Calculated properties

Crystal	Symmetry	System	Theory	Remark	Result
tetragonal Cu<sub>3</sub>Ba<sub>2</sub>YO<sub>6</sub>	P4/mmm, no. 123	C at the O position (CO) (6-fold site), 16.7% C	DFT (PBEsol)	-	D(E) averaged from about 0.4 eV below to about 0.4 eV above E<sub>F</sub> 0.418 states/eV per atom
yttrium orthoaluminate (11-20) surface	R-3c, no. 167	10.5 Å film	r2SCAN meta-GGA	-	ionization potential 6.80 eV
GaYSc<sub>8</sub>N<sub>10</sub>	P2/m, no. 10	-	DFT (PBEsol)	-	mean interatomic distance between gallium and its 6 nearest neighbouring atoms 2.249 Å; mean interatomic distance between yttrium and its 6 nearest neighbouring atoms 2.318 Å
V2MnCoSb2	R3m	(11-20) surface, 8.3 Å film	DFT (PBE)	doubtful	EA 4.24 eV
PtK<sub>2</sub>C<sub>2</sub>	P-3m1, no. 164	neutral vacancy on the Pt sublattice (VPt), 30-atom cell, from the pure elements	SCAN	doubtful: it includes the strain energy of another functional's geometry	defect formation energy 2.20 eV
Au<sub>4</sub>Co<sub>4</sub>YLaAs<sub>4</sub>	Pm, no. 6	-	PET-OMat-S (machine-learned potential)	-	formation energy from the elements -0.33 eV per atom
Cu<sub>2</sub>Mg	Fd-3m, no. 227	neutral vacancy on the Cu sublattice (VCu), 24-atom cell	DFT (PBEsol)	-	D(E) averaged from about 0.4 eV below to about 0.4 eV above E<sub>F</sub> 0.356 states/eV per atom
Nb<sub>3</sub>CN<sub>2</sub>	P6<sub>3</sub>22, no. 182	-	AM05	-	mean atomic volume 10.7 A^3/atom
Al<sub>2</sub>Ga<sub>2</sub>InAs<sub>2</sub>P<sub>3</sub>	Cm, no. 8	-	DFT (PBE)	-	crystal density 3.991 g/cm³; ⟨d<sub>NN</sub>⟩ 2.419 Å; a-axis lattice constant 13.31 Å; cell parameter along the b axis 4.018 Å; c-axis lattice parameter 9.827 Å; interaxial angle β in the conventional cell 119.3 °
OsCaSrH<sub>6</sub> (110) surface	F-43m, no. 216	5.2 Å film	HSE06@PBE	-	EA 1.48 eV
auricupride (Cu<sub>3</sub>Au)	-	(111) facet, 8.7 Å film	EAM (force field)	-	surface energy γ 1.31 J/m²
In<sub>6</sub>P<sub>3</sub>As<sub>2</sub>Sb	P-4m2, no. 115	neutral vacancy on the In sublattice (VIn) (site 2 of 3), 24-atom cell, from the pure elements	WC	doubtful: it includes the strain energy of another functional's geometry	defect formation energy 2.17 eV
TaTiSi<sub>4</sub>	Amm2, no. 38	neutral Ti-on-Ta antisite defect (TiTa), 30-atom cell	DFT (PBEsol)	-	D(E) averaged from about 0.4 eV below to about 0.4 eV above E<sub>F</sub> 0.386 states/eV per atom
WAs (110) surface	I4<sub>1</sub>md, no. 109	7.1 Å film	DFT-LDA	-	WF 4.74 eV
ZrOSe (001) surface	P2<sub>1</sub>3, no. 198	5.8 Å film	r2SCAN meta-GGA	-	surface energy γ 1.07 J/m²
Ca2Bi	I4/mmm	(100) surface, 12.1 Å film	PW91	-	calculated band gap 0.00 eV